the reaction HCHO* → CH2* + O* on Ir(111) precovered with 2.9 CH2CHCH2 per nm² (1.03 nm² cell) was studied in harmonic transition-state theory on r2SCAN+rVV10//rev-vdW-DF2 (remark: the same calculation in rev-vdW-DF2 missed its lab check on clean surfaces' barriers; any barrier to entering the layer is left out), where its log₁₀ of the reaction probability per gas-surface collision at 300 °C, without blocking by the layer equals -2.5.
the reaction Ru(cymene)(chd)* → Ru(chd)* + cymene* on Ru(0001) precovered with 5.0 O per nm² (1.59 nm² cell, chd: 1,3-cyclohexadiene, cymene: p-cymene) was studied in harmonic transition-state theory on rev-vdW-DF2 (remark: this method missed its lab check on clean surfaces' barriers; any barrier to entering the layer is left out; DFT didn't follow the whole path; may be too fast, as any rise to the separated fragments isn't counted), where its log₁₀ of the reaction probability per gas-surface collision at 300 °C, without blocking by the layer equals -1.8.